hydroxylated m-ZrO2(-111) slab carrying 4.5 bridging OH per nm², reaction SiMe2(NMe2)2 → SiMe2(NMe2)* + NMe2* (SiMe2(NMe2)2 = bis(dimethylamino)dimethylsilane), 1.33 nm² cell by r²SCAN+rVV10 => Bader charge on the reacting Zr atom in the transition state 2.68 e, Bader charge on the reacting O atom in the transition state -1.41 e, Bader charge on the reacting Si atom in the transition state 3.03 e, Bader charge on the reacting N atom in the transition state -1.27 e